Simulation summary

1. short-circuited HfN(111)/wz-ZnO(0001)/HfN(111) heterostructure with each electrode terminated by its Hf plane, 8 cation planes across the film, misfit taken up by straining the rock-salt HfN, single-domain configuration: HSE06 band edges on the r²SCAN+rVV10 line-up (remark: this method missed its lab check; an interface reacted; sensitive to the k-mesh; a band edge is near the Fermi level in r2SCAN+rVV10, so carriers may spill into the film) Schottky barrier for electrons Φ$_{Bn}$ (P away from the contact) 0.37 eV, electron SBH at the interface on the head side of the polarization vector 0.20 eV, p-type SBH (polarization away from the interface) 2.18 eV, φ$_{Bp}$ at the interface where P points from the film into the electrode 2.35 eV
2. gas-phase ligand exchange Rh(acac)(cod) + SiH2Cl2 → RhH(cod) + SiHCl2OC(CH3)(CHC(CH3)(O)), acac: acetylacetonate, cod: 1,5-cyclooctadiene: PBE0-D3(BJ) on a saddle from the learned potential OrbMol-v2 (remark: not checked against measurements; DFT didn't confirm this saddle) electronic energy change from the separated reactants to the transition structure on the singlet potential energy surface 102.2 kJ mol⁻¹